{"formula": "sodium-doped SnS with a dopant concentration of 10^20.35 cm⁻³, grown at 700 °C and anion share 1", "xc": "HSE (33% exact exchange) defect energies in mass action", "log₁₀ of the valence-band hole concentration in cm⁻³": 20.35, "log10(compensating charge concentration [cm^-3])": 17.93, "dopant chemical potential relative to saturation [eV]": 0.0620}
{"formula": "hexagonal Ac3Mg3Ni2Ag (10-10)", "sg": "P-62m", "case": "non-spin-polarized", "xc": "r2SCAN", "work function φ [eV]": 2.53}
{"formula": "orthorhombic TlVO2(SeO3)", "sg": "Pna21", "xc": "r2SCAN", "electron self-trapping energy [eV]": 0.62, "self-trapped electron level depth [eV]": 1.34, "depth of the small electron polaron state localised on vanadium [eV]": 1.34}
{"formula": "monoclinic Y2ScO3Cl3", "sg": "C2/m", "xc": "r2SCAN", "V/N [A^3/atom]": 18.9}
{"formula": "cubic RhZn", "sg": "Pm-3m", "xc": "r2SCAN", "magnetic moment [μ_B/atom]": 0.00}
{"formula": "tetragonal HoAsO4", "sg": "I41/amd", "xc": "r2SCAN", "heat of formation [eV per atom]": -2.63}
{"formula": "silicon in −1.5%-strained Al35Ga11B2N48", "xc": "HSE (32% exact exchange)", "formation energy relative to the unstrained binary compounds [meV per cation]": 107}
{"formula": "neutral VV center in 3C-SiC with two back Sn atoms", "xc": "Our DFT code (PBE, 216 sites)", "axial ZFS parameter [MHz]": 944.3, "Fermi contact interaction for carbon-13 at C1 [MHz]": 78.4, "anisotropic hyperfine constant b of ¹³C at C1 [MHz]": 19.3}
{"formula": "orthorhombic As2O3", "sg": "Pna21", "xc": "DD-r²SCANH with spin-orbit coupling", "calculated energy gap [eV]": 6.05, "measured": "As2O3 (monoclinic, P21/c): band gap = 4.0 eV"}
{"formula": "carbon in +1%-strained Al22Ga26N48", "xc": "HSE (32% exact exchange)", "formation energy relative to the unstrained binary compounds [meV per cation]": 7}
{"formula": "tetragonal Y2O2BrCl", "sg": "P4mm", "xc": "DD-r²SCANH with spin-orbit coupling", "offset of the lowest direct gap above the band gap computed with DD-r²SCANH [eV]": 0.00}
{"formula": "hexagonal PaC", "sg": "P63/mmc", "xc": "r²SCAN+rVV10", "magnetic moment [μ_B/atom]": 0.00}
{"formula": "r-BN (11-20)", "sg": "R3m", "xc": "r²SCAN+D4", "surface energy per unit area [J/m^2]": 4.04}
{"formula": "tetragonal TiPt2Al7", "sg": "I4/mmm", "case": "He interstitial", "xc": "r2SCAN", "E_bind (single He interstitial) [eV]": -1.36, "relaxation volume of one He interstitial [Å3]": 3.7, "change in total magnetic moment of the cell on adding one He atom [Bohr magnetons]": 0.00}
{"formula": "tetragonal KAg2SbS4", "sg": "I-42m", "xc": "r2SCAN", "calculated E_g^dir [eV]": 1.55}
{"formula": "LiGaGe", "sg": "F-43m", "case": "(110) surface", "xc": "r²SCAN+rVV10", "surface energy per unit area [J/m^2]": 0.88}
{"formula": "calcium impurity in a 400-nanometer Ga14In22N36 film doped to a level of 1 × 10¹⁷ per cubic centimeter", "xc": "VASP (PBE+U)", "trap energy E_T − E_V [eV]": 0.4379, "log10 of the Shockley–Read–Hall lifetime [s]": -8.84, "V_OC [V]": 0.890}
{"formula": "tetragonal KBeAs (0 0 1)", "sg": "P4/nmm", "xc": "r²SCAN+rVV10", "E_vac − E_VBM [eV]": 1.54}
{"formula": "rocksalt TiC (1 0 0)", "sg": "Fm-3m", "xc": "PBE", "work function φ [eV]": 4.56, "measured": "work function = 3.8 eV ((100) face)"}
{"formula": "Si: silicon with 1 C and 2 N added, and 1 Si removed, structure fbf3cd", "xc": "r2SCAN", "energy difference ΔE with respect to the starting configuration [eV]": -4.18}
{"formula": "orthorhombic LiSiBO4", "sg": "C2221", "xc": "r²SCAN, of the electrons alone, at long wavelengths", "refractive index n": 1.614, "optical anisotropy Δn": 0.010}
{"formula": "tetragonal MgCuGe (1 0 0)", "sg": "P4/nmm", "xc": "RPBE", "DFT-RPBE CH3 adsorption energy [eV]": 0.79}
{"formula": "Li2Ca4O5", "sg": "P-3m1", "xc": "an optimally tuned hybrid", "calculated energy gap [eV]": 6.62}
{"formula": "tetragonal BaY4In3Sn2", "sg": "P4/mmm", "xc": "PBE", "heat of formation [eV per atom]": -0.55}